Computed values

compound	space group	theory	remark	result	experimental value
Ca2Ge7O16	P-4b2	HSE	-	calculated minimum vertical gap between the valence and conduction bands 5.11 eV; calculated band gap with SOC 5.08 eV; theoretical density 4.65 g/cm^3; decomposition energy (negative if stable) -15 meV per atom	optical gap = 5.5 eV (powder, diffuse reflectance)
Sc4YLa3O12	Pm	HSE	-	calculated minimum vertical gap between the valence and conduction bands 5.92 eV; calculated band gap with SOC 5.91 eV	-
Zn2HgS3	Imm2	HSE	-	calculated minimum vertical gap between the valence and conduction bands 2.07 eV; calculated band gap with SOC 2.06 eV	-
Al4CdP4Se	Cm	HSE	-	calculated minimum vertical gap between the valence and conduction bands 3.02 eV	-
Ta3Bi7O18	C2/m	HSE	-	calculated minimum vertical gap between the valence and conduction bands 3.68 eV; calculated band gap with SOC 3.19 eV	-
Pr3Si2S8Cl	C2/c	HSE	4f levels left out	calculated minimum vertical gap between the valence and conduction bands 3.73 eV; calculated band gap with SOC 3.69 eV	-
HgCu2GeSe2S2	C2	HSE	-	calculated minimum vertical gap between the valence and conduction bands 0.82 eV; calculated band gap with SOC 0.80 eV; theoretical density 5.94 g/cm^3; decomposition energy (negative if stable) 10 meV per atom	-
ScAgSe2	P-3m1	HSE	-	calculated minimum vertical gap between the valence and conduction bands 2.13 eV; calculated band gap with SOC 1.31 eV	-
CdMg3S4	R-3m	HSE	-	calculated minimum vertical gap between the valence and conduction bands 3.33 eV	-
AlInTe3	Cc	HSE	-	calculated minimum vertical gap between the valence and conduction bands 1.84 eV	-
GaCdBO4	Pnma	HSE	-	calculated minimum vertical gap between the valence and conduction bands 4.33 eV; theoretical density 5.85 g/cm^3; decomposition energy (negative if stable) 24 meV per atom	-
LiSi2N3	Cmc21	HSE	-	calculated minimum vertical gap between the valence and conduction bands 6.98 eV	-
Bi3AsTe6	R3m	HSE	-	calculated minimum vertical gap between the valence and conduction bands 0.65 eV; calculated band gap with SOC 0.07 eV	-
hafnon (HfSiO4)	-	HSE	-	calculated minimum vertical gap between the valence and conduction bands 7.68 eV	-
CdMg2Te3	Cc	HSE	-	calculated minimum vertical gap between the valence and conduction bands 2.71 eV; calculated band gap with SOC 2.42 eV	-
α-CdSO4	Pmn21	HSE	-	calculated minimum vertical gap between the valence and conduction bands 5.57 eV	-